Within LAK + Landauer transport, the bcc Mo Σ3 (112)[11̄0] coherent twin boundary with Mg at the boundary (taking the place of molybdenum atoms, 2.74 solute atoms per square nanometre) (remark: the same calculation in r2SCAN missed its lab check on pure metals' clean boundaries; the solute hardly binds there; the solute's site lies off the boundary plane; may not be converged) is found to have a Δγ_GB (specific resistance change from the clean GB) of 0.191 fΩ m², a RA of 0.868 fΩ m², an average electron reflection coefficient of 50.0 % and an area-normalised Landauer conductance, G/A of 0.5763 ×10¹⁵ S/m².
C-doped Σ5 (210)[001] symmetric tilt grain boundary in fcc Rh (interstitial occupancy, solute areal density of 3.1×10¹⁴ cm⁻²) was studied in r2SCAN + Landauer transport (remark: this method missed its lab check on pure metals' clean boundaries; may not be converged), where its Δγ_GB (specific resistance change from the clean GB) equals 0.067 fΩ m², its RA equals 0.376 fΩ m², its average electron reflection coefficient equals 47.0 % and its area-normalised Landauer conductance, G/A equals 1.249 ×10¹⁵ S/m².
Within r2SCAN + Landauer transport, S at the Σ5 (210)[001] symmetric tilt grain boundary in fcc Cu (substituting for Cu, 7.0 solute atoms per nm²) (remark: this method missed its lab check on pure metals' clean boundaries; the solute changed the boundary's structure) is found to have a Δγ_GB (specific resistance change from the clean GB) of 0.732 fΩ m², a RA of 0.874 fΩ m², an average electron reflection coefficient of 50.3 % and an area-normalised Landauer conductance, G/A of 0.5754 ×10¹⁵ S/m².
P substituting for Al at the Σ3 (112)[1-10] symmetric tilt grain boundary in CsCl-type RuAl (2.29 solute atoms per nm²) was studied in r2SCAN + Landauer transport (remark: this method missed its lab check on pure metals' clean boundaries; the solute hardly binds there; the solute's site lies off the boundary plane; may not be converged), where its Δγ_GB (specific resistance change from the clean GB) equals 0.060 fΩ m², its RA equals 0.716 fΩ m², its average electron reflection coefficient equals 49.5 % and its area-normalised Landauer conductance, G/A equals 0.6912 ×10¹⁵ S/m².
Within PBEsol + Landauer transport, interstitial-site F at the 70° asymmetric boundary joining (10 6̄ 4̄ 1) and (8 6̄ 2̄ 9̄) grain surfaces in Ru (hcp) (number 2 of 79 candidate sites, most stable first, ranked by a machine-learned force field, solute areal density 0.99 nm⁻²) (remark: the same calculation in r2SCAN missed its lab check on pure metals' clean boundaries) is found to have a Δγ_GB (specific resistance change from the clean GB) of 0.142 fΩ m², a RA of 0.905 fΩ m², a mean electron reflectivity seen from the (10 6̄ 4̄ 1) grain of 56.0 %, a mean electron reflectivity seen from the (8 6̄ 2̄ 9̄) grain of 61.4 % and an area-normalised Landauer conductance, G/A of 0.6487 ×10¹⁵ S/m².
Within LAK + Landauer transport, interstitial F at the Σ7 (321)[-111] symmetric tilt grain boundary in CsCl-type NiAl (areal solute density 1.09 atoms/nm²) (remark: the same calculation in r2SCAN missed its lab check on pure metals' clean boundaries; may not be converged) is found to have a Δγ_GB (specific resistance change from the clean GB) of 0.106 fΩ m², a RA of 0.897 fΩ m², an average electron reflection coefficient of 48.3 % and an area-normalised Landauer conductance, G/A of 0.5389 ×10¹⁵ S/m².
C on Si sites of the (113) twin boundary in the C54 polymorph of TiSi₂ (solute loading 1.4 atoms nm⁻², a the shortest axis, c the longest) was studied in LAK + Landauer transport (remark: the same calculation in r2SCAN missed its lab check on pure metals' clean boundaries; may not be converged), where its Δγ_GB (specific resistance change from the clean GB) equals -0.040 fΩ m², its RA equals 1.62 fΩ m², its average electron reflection coefficient equals 49.5 % and its area-normalised Landauer conductance, G/A equals 0.3053 ×10¹⁵ S/m².
Within PBEsol + Landauer transport, the θ-CuAl₂ (101)[010] symmetric tilt grain boundary with Zn replacing Cu (areal solute density 4.34 atoms/nm²) (remark: the same calculation in r2SCAN missed its lab check on pure metals' clean boundaries; a lower structure of the clean boundary exists; the solute hardly binds there; the solute's site lies off the boundary plane; may not be converged) is found to have a Δγ_GB (specific resistance change from the clean GB) of 0.051 fΩ m², a RA of 0.689 fΩ m², an average electron reflection coefficient of 41.1 % and an area-normalised Landauer conductance, G/A of 0.5961 ×10¹⁵ S/m².
Within PBEsol + Landauer transport, titanium on the Sc sublattice at the Σ5 (210)[001] symmetric tilt grain boundary in L1₂-ordered Al₃Sc (areal solute density 0.89 atoms/nm²) (remark: the same calculation in r2SCAN missed its lab check on pure metals' clean boundaries; may not be converged) is found to have a Δγ_GB (specific resistance change from the clean GB) of 0.020 fΩ m², a RA of 1.50 fΩ m², an average electron reflection coefficient of 46.5 % and an area-normalised Landauer conductance, G/A of 0.3094 ×10¹⁵ S/m².
Within LAK + Landauer transport, S solute at the fcc Ir Σ7 (321)[1̄11] STGB (taking the place of iridium atoms, 3.62 solute atoms per square nanometre) (remark: the same calculation in r2SCAN missed its lab check on pure metals' clean boundaries; the solute changed the boundary's structure; may not be converged) is found to have a Δγ_GB (specific resistance change from the clean GB) of 0.003 fΩ m², a RA of 0.819 fΩ m², an average electron reflection coefficient of 61.8 % and an area-normalised Landauer conductance, G/A of 0.7543 ×10¹⁵ S/m².
Within LAK + Landauer transport, an interstitial hydrogen impurity at the (011) twin plane of NiSi (MnP prototype) (areal solute density 3.01 atoms/nm²) (remark: the same calculation in r2SCAN missed its lab check on pure metals' clean boundaries; may not be converged) is found to have a Δγ_GB (specific resistance change from the clean GB) of 0.1 fΩ m², a RA of 1.99 fΩ m², an average electron reflection coefficient of 52.7 % and an area-normalised Landauer conductance, G/A of 0.2648 ×10¹⁵ S/m².